Within HISS, neutral P<sub>As</sub> in Cs<sub>2</sub>Sr<sub>2</sub>PAs (P4mm) (24-atom host supercell) is found to have a calculated widest DOS gap near the Fermi level E<sub>F</sub> of 1.986 eV and a calculated ε(lowest unoccupied) − ε(highest occupied) of 1.986 eV.

Within HSE06, S<sub>Se</sub> (site 2 of 4) in MgCd<sub>5</sub>Se<sub>6</sub> (R3) (sublattice concentration 1/12) is found to have a calculated widest DOS gap near the Fermi level E<sub>F</sub> of 1.922 eV and a calculated ε(lowest unoccupied) − ε(highest occupied) of 1.922 eV.

Neutral V<sub>H</sub> (6-fold site) in Cs<sub>3</sub>PdH<sub>5</sub> (P4/mbm) (36-atom host supercell) was studied in PBEsol, where its calculated widest DOS gap near the Fermi level E<sub>F</sub> equals 2.018 eV and its calculated ε(lowest unoccupied) − ε(highest occupied) equals 0.000 eV.

Within r²SCAN0, hexagonal CdS is found to have a calculated widest DOS gap near the Fermi level E<sub>F</sub> of 3.168 eV and a calculated ε(lowest unoccupied) − ε(highest occupied) of 3.168 eV. In the lab, it shows a band gap of 2.42 eV (hexagonal).

Within r2SCAN, MgCd<sub>6</sub>Se<sub>6</sub>Te (R3m) is found to have a calculated widest DOS gap near the Fermi level E<sub>F</sub> of 0.995 eV and a calculated ε(lowest unoccupied) − ε(highest occupied) of 0.995 eV.

Within HSE06, benitoite-type BaSi<sub>4</sub>O<sub>9</sub> is found to have a calculated widest DOS gap near the Fermi level E<sub>F</sub> of 6.190 eV and a calculated ε(lowest unoccupied) − ε(highest occupied) of 6.190 eV.

Within PBEsol, Al2S3 (I41md) is found to have a calculated widest DOS gap near the Fermi level E<sub>F</sub> of 2.997 eV and a calculated ε(lowest unoccupied) − ε(highest occupied) of 2.997 eV. In experiments on Al2S3 (α, P61), the band gap is 4.1 eV (300 K).

Bi<sub>Sb</sub> in CsSnSb (P6<sub>3</sub>mc) (sublattice concentration 1/8) was studied in HSE06, where its calculated widest DOS gap near the Fermi level E<sub>F</sub> equals 0.473 eV and its calculated ε(lowest unoccupied) − ε(highest occupied) equals 0.473 eV.

Pb<sub>Bi</sub> in ScTl<sub>2</sub>BiS<sub>4</sub> (P2/m) (sublattice concentration 1/4) was studied in rev-vdW-DF2, where its calculated widest DOS gap near the Fermi level E<sub>F</sub> equals 0.625 eV and its calculated ε(lowest unoccupied) − ε(highest occupied) equals 0.000 eV.

Te substituting for As in MgSiPAs (I212121) (1 in 10) was studied in r2SCAN, where its calculated widest DOS gap near the Fermi level E<sub>F</sub> equals 1.528 eV and its calculated ε(lowest unoccupied) − ε(highest occupied) equals 0.000 eV.

Within HSE06, Cd<sub>3</sub>Hg<sub>2</sub>STe<sub>4</sub> (R3m) is found to have a calculated widest DOS gap near the Fermi level E<sub>F</sub> of 0.606 eV and a calculated ε(lowest unoccupied) − ε(highest occupied) of 0.606 eV.

Within LAK, neutral V<sub>Sn</sub> in Cu<sub>2</sub>ZnSnS<sub>4</sub> (P-42m) (32-atom host supercell) is found to have a calculated widest DOS gap near the Fermi level E<sub>F</sub> of 0.707 eV and a calculated ε(lowest unoccupied) − ε(highest occupied) of 0.000 eV.

Sb<sub>S</sub> (5-fold site) in CaScCuS<sub>3</sub> (Cmcm) (sublattice concentration 1/18) was studied in HSE06, where its calculated widest DOS gap near the Fermi level E<sub>F</sub> equals 1.107 eV and its calculated ε(lowest unoccupied) − ε(highest occupied) equals 0.000 eV.

Within HSE06, a neutral H interstitial in Rb4KI5 (Immm) (30-atom cell) is found to have a calculated widest DOS gap near the Fermi level E<sub>F</sub> of 2.904 eV, a calculated ε(lowest unoccupied) − ε(highest occupied) of 2.904 eV and a total spin moment m<sub>s</sub> of the cell of 1 Bohr magnetons.

Ca<sub>Ta</sub> in 6H-Ba<sub>4</sub>Ta<sub>2</sub>O<sub>9</sub> (P6<sub>3</sub>/m) (sublattice concentration 1/4) was studied in HSE06 (remark: doubtful: the run may have ended in a false, metastable or unconverged electronic or spin state), where its calculated widest DOS gap near the Fermi level E<sub>F</sub> equals 1.951 eV, its calculated ε(lowest unoccupied) − ε(highest occupied) equals 0.503 eV, its total spin moment m<sub>s</sub> of the cell equals 1 Bohr magnetons and its maximum local spin moment equals 0.321 Bohr magnetons.

Within WC, Hf<sub>Sc</sub> (site 3 of 3) in ordered Sc<sub>0.5</sub>In<sub>0.5</sub>N (P1) (sublattice concentration 1/6) is found to have a calculated widest DOS gap near the Fermi level E<sub>F</sub> of 1.642 eV and a calculated ε(lowest unoccupied) − ε(highest occupied) of 0.000 eV.

A neutral S vacancy (next to 3 Cd and 1 Hg) in Cd3Hg2ZnS6 (P3m1) (48-atom cell) was studied in PBEsol+D3(BJ), where its calculated widest DOS gap near the Fermi level E<sub>F</sub> equals 0.592 eV and its calculated ε(lowest unoccupied) − ε(highest occupied) equals 0.592 eV.

CaO (P63/mmc) was studied in HSE06, where its calculated widest DOS gap near the Fermi level E<sub>F</sub> equals 4.570 eV and its calculated ε(lowest unoccupied) − ε(highest occupied) equals 4.570 eV. Experimentally, CaO (rock-salt, Fm-3m) has a band gap of 7.09 eV.

Neutral Li<sub>i</sub> in LaZr<sub>2</sub>NbO<sub>8</sub> (I-4) (24-atom host supercell) was studied in DD-RSH-CAM, where its calculated widest DOS gap near the Fermi level E<sub>F</sub> equals 4.087 eV, its calculated ε(lowest unoccupied) − ε(highest occupied) equals 0.000 eV, its total spin moment m<sub>s</sub> of the cell equals 1 Bohr magnetons and its maximum local spin moment equals 0.383 Bohr magnetons.

Within evGW0@r²SCAN, Pb<sub>3</sub>SnS<sub>4</sub> (Pmn2<sub>1</sub>) is found to have a calculated widest DOS gap near the Fermi level E<sub>F</sub> of 0.907 eV and a calculated ε(lowest unoccupied) − ε(highest occupied) of 0.907 eV.

Within HSE06, a neutral In-on-Ga antisite (site 1 of 2) in InGaAlAs3 (C2) (36-atom cell) is found to have a calculated widest DOS gap near the Fermi level E<sub>F</sub> of 1.396 eV and a calculated ε(lowest unoccupied) − ε(highest occupied) of 1.396 eV.

Neutral V<sub>Bi</sub> (4-fold site) in KMg<sub>4</sub>Bi<sub>3</sub> (P4/mmm) (32-atom host supercell) was studied in HSE06, where its calculated widest DOS gap near the Fermi level E<sub>F</sub> equals 0.474 eV, its calculated ε(lowest unoccupied) − ε(highest occupied) equals 0.000 eV, its total spin moment m<sub>s</sub> of the cell equals 1 Bohr magnetons and its maximum local spin moment equals 0.079 Bohr magnetons.

Within LDA, Hf<sub>Sb</sub> (site 2 of 2) in a sheet of Bi<sub>3</sub>InSb<sub>2</sub>Te<sub>9</sub> (sublattice concentration 1/4) is found to have a calculated widest DOS gap near the Fermi level E<sub>F</sub> of 0.321 eV and a calculated ε(lowest unoccupied) − ε(highest occupied) of 0.000 eV.

Within r²SCAN+rVV10, a neutral H interstitial in ScGa3Al3N7 (Cm) (42-atom cell) is found to have a calculated widest DOS gap near the Fermi level E<sub>F</sub> of 3.116 eV and a calculated ε(lowest unoccupied) − ε(highest occupied) of 0.000 eV.